At the PET-OMat-S (machine-learned potential) level, Mo4Cr2NbHf (No. 123) (uniaxially strained by +1% along [001]) shows a V/N of 15.6 Å³/atom.
According to r2SCAN, GeSiO4 (No. 65) has a B0 of 283 GPa.
At the HSE03 level, GeSi3 (No. 156) (1.5 GPa) shows a computed Eg of 0.56 eV.
At the rev-vdW-DF2 level, InB3N2As2 (No. 25) shows a volumetric mass density of 4.646 g/cm3, a mean NN distance of 1.671 Å, a unit-cell edge length a of 3.290 Å, a cell parameter along the b axis of 6.074 Å, a c-axis length of 5.814 Å and a mean bond length between the In site and its 2 nearest neighbours of 1.984 Å.